Computed values

DFT-r2SCAN run on HfZrO4 [Pc], La on Zr's site next to N on O's site, polar orthorhombic phase, Hf and Zr in alternate (001) planes, charge +2, on the O site with 2 Hf at 2.04 to 2.13 Å and 1 Zr at 2.17 Å finished: Bader charge of O (one atom 2.2 Å from the defect's centre) = -0.89 e, Bader charge of O (one atom 2.4 Å from the defect's centre) = -1.33 e, Bader charge of Hf (one atom 2.5 Å from the defect's centre, the lower in value of 2 sorts there) = 2.53 e, Bader charge of Hf (one atom 2.5 Å from the defect's centre, the higher in value of 2 sorts there) = 2.61 e, Bader charge of O (one atom 2.5 Å from the defect's centre) = -1.35 e, Bader charge of O (one atom 2.7 Å from the defect's centre) = -1.30 e
r²SCAN on r²SCAN+rVV10 geometries run on NH₂/H-terminated Si(100)-(2×1) (one of each per dimer, all NH₂ on the same side of the dimer row), O atom (in CH2O2; bonded to C, and to Si of the surface) of reacted HCOOH (inserted into a surface Si-Si bond), coverage 0.85 × 10¹⁴ cm⁻² (remark: other products may be lower) finished: Bader charge of O (ground state) = -1.41 e, Bader charge of O (with the core hole, counting its charge) = -0.82 e, adsorbate's gain of Bader electrons with the core hole (which overstates the charge transfer) = 0.33
DFT-r2SCAN run on rutile GeO2 [P42/mnm], Os on Ge's site, charge +2 finished: Bader charge of O (mean over 6 atoms 1.9 Å from the defect's centre) = -1.08 e, Bader charge of Ge (mean over 2 atoms 3.0 Å from the defect's centre) = 2.58 e, Bader charge of O (mean over 4 atoms 3.3 Å from the defect's centre) = -1.28 e, Bader charge of O (mean over 3 atoms 3.5 Å from the defect's centre) = -1.28 e, Bader charge of Ge (mean over 2 atoms 3.5 Å from the defect's centre) = 2.59 e
r²SCAN on r²SCAN+rVV10 geometries run on clean amorphous Al₂O₃ surface, surface O atom (bonded to 2 Al, and to Si of the adsorbate; 0.1 Å above the adsorbate-free surface's top heavy atom) beside reacted SiH2Cl2 (split into ClH2Si (on O) and Cl (on Al)), coverage 0.90 × 10¹⁴ cm⁻² (remark: one small patch, and a learned potential made the glass; other products may be lower) finished: Bader charge of O (ground state) = -1.66 e, Bader charge of O (with the core hole, counting its charge) = -0.95 e
DFT-r2SCAN run on rhombohedral LaAlO3 [R-3c], Hf on Al's site next to N on O's site, charge 0, atom: O with 1 Al at 1.84 Å, 1 Hf at 2.04 Å and 4 La at 2.47 to 3.05 Å, 2.0 Å from the defect finished: Bader charge of O (ground state) = -1.46 e, change in the Bader charge of O (from the perfect crystal) = 0.09 e
DFT-r2SCAN run on orthorhombic Hf₀.₅Zr₀.₅O₂ sandwiched between W(001) electrodes, O atom (bonded to 2 W at 2.05 to 2.18 Å and 2 Hf at 2.14 to 2.21 Å; 3.9 Å from the defect's centre; 1.6 Å into the orthorhombic Hf0.5Zr0.5O2 from the electrode's outer plane that the polarization points towards) at F on O's site (2.1 Å into the orthorhombic Hf0.5Zr0.5O2 from the electrode's outer plane that the polarization points towards) in a stack (remark: one small model of the interface) finished: Bader charge of O (ground state) = -1.32 e, gain of electrons on the atom with a core hole (in the bands within about 1 eV of the Fermi level) = -0.02
r²SCAN on r²SCAN+rVV10 geometries run on surface-hydroxylated m-ZrO₂(-111) (4.5 OH_br/nm²), surface O atom (bonded to H and Zr, and to Si of the adsorbate; 0.9 Å above the adsorbate-free surface's top heavy atom) beside intact adsorbed Si(nPr)Cl3, coverage 0.75 × 10¹⁴ cm⁻² (remark: partly dissociated, with a bond stretched by over 18%; at best metastable, as a reacted form is lower; a bond of the surface opens) finished: Bader charge of O (ground state) = -1.42 e, Bader charge of O (with the core hole, counting its charge) = -0.87 e
r²SCAN on r²SCAN+rVV10 geometries run on Mo(110)-(2×1) with 0.5 ML of O in threefold hollow sites, O atom (in C3H7O; bonded to C, and to 3 Mo of the surface) of reacted Ti(OiPr)4 (split into C9H21O3Ti (on Mo and O) and C3H7O (on Mo)), coverage 0.55 × 10¹⁴ cm⁻² (remark: other products may be lower) finished: Bader charge of O (ground state) = -1.15 e, Bader charge of O (with the core hole, counting its charge) = -0.75 e, adsorbate's gain of Bader electrons with the core hole (which overstates the charge transfer) = 0.50